## HfZrIr$_{2}$Co$_{2}$Cd$_{2}$ [P-4m2, #115], lattice fixed to that of HfZrIr$_{2}$Co$_{2}$In$_{2}$
MGGAC results
density of electronic states g(E) within roughly 0.2 eV on either side of the Fermi level: 0.244 states/eV per atom

## Y$_{2}$Ga$_{4}$ScAlN$_{8}$ [Amm2, #38]
WC results
computed E$_{g}$^dir: 1.867 eV